Simulation summary

| Compound | System | Theory | Remark | log10 of the uptake rate ratio of Ru(0001) to SiOCH at 150 °C |
|---|---|---|---|---|
| clean Ru(0001) vs. methylated amorphous SiO2 as a proxy for SiOCH, with Si-CH3 and OH densities of 2.8 and 1.4 nm⁻² | initial uptake of tricarbonyl(trimethylenemethane)ruthenium after the inhibitor CF3COOH (100 Pa; a layer with a one-molecule gap in each cell wherever it stays), precursor partial pressure 10 Pa | transition-state theory on optB88-vdW//r2SCAN+rVV10 (no better than guessing on published processes) | r2SCAN+rVV10 missed its lab check on sticking probabilities; first steps on ideal surfaces, not a film's selectivity; one patch of a glass that a learned potential made; the slab may have a lower form; this approach missed its lab check on selectivity | -21.0 |